First-principles data

We ran r2SCAN+rVV10 on cubic AsNb<sub>6</sub>Pt in Pm-3 and found that its ΔE<sub>f</sub> is -0.4 eV/atom.
When rhombohedral GaGeSe in R-3m is calculated with r2SCAN+D4 with independent particles and HSE06's gap, where absorption reaches 1 per μm, the absorption onset (α = 1 μm⁻¹) is 1.16 eV.
We ran phonons at Γ and the response to a field (r2SCAN+rVV10) on monoclinic lead(IV) sulfide (PbS<sub>2</sub>) in P2 (temperature: 300, bands: hse06, carriers: holes, doping: 19) and found that its ε<sub>static</sub> as supplied to AMSET is 51.8 and its effective POP energy is 24 meV.
When CdI2-type iridium ditelluride is calculated with r2SCAN+D4, the rigidity modulus is 25 GPa and the Young's modulus of elasticity is 67 GPa.
We ran HSE on tetragonal sodium aurate (NaAuO<sub>2</sub>) in I4<sub>1</sub>/amd and found that its calculated band-gap energy is 3.1 eV.
When hexagonal KNbS<sub>2</sub> in P6<sub>3</sub>/mmc is calculated with r2SCANh, the calculated direct band gap is 1.74 eV, the ρ<sub>calc</sub> is 4.07 g cm⁻³ and the energy relative to competing phases is -5 meV atom⁻¹.
When rhombohedral cuprous chromite (CuCrO<sub>2</sub>) in R-3m (temperature: 300) is calculated with r²SCAN, the relative weight of four-phonon processes in the scattering of heat-conducting phonons at 300 K (r2SCAN Boltzmann transport) is 15.7 %, the κ-weighted median phonon MFP (r2SCAN, BTE, 300 K) is 144.8 nm and the increase in κ<sub>L</sub> from natural abundance to isotopically pure at 300 K in r2SCAN is 3.3 %.
When tetragonal ordered BeSn<sub>0.5</sub>Ge<sub>0.5</sub>P<sub>2</sub> in P-4m2 is calculated with r²SCAN, the volume is 19 Å³/atom.
When a (11-22)-oriented hexagonal Bi<sub>2</sub>InRh<sub>3</sub> surface in P6<sub>3</sub>/mcm is calculated with r2SCAN+rVV10, the E<sub>vac</sub> − E<sub>F</sub> is 4.3 eV.
We ran r²SCAN on a (0 0 1)-oriented surface of monoclinic silicon telluride (Si<sub>2</sub>Te<sub>3</sub>) in C2 and found that its ionization potential (IP) is 5.3 eV.
When Na2Cr3Hf4Si3O24 in C2 is calculated with r²SCAN, the calculated direct band gap is 2.00 eV.
We ran r²SCAN on orthorhombic indium(III) iodide (InI<sub>3</sub>) in Fddd and found that its ΔE<sub>f</sub> is -0.6 eV/atom. Experiment gives InI3 (P21/c) a formation enthalpy of -55 kcal/mol (298 K).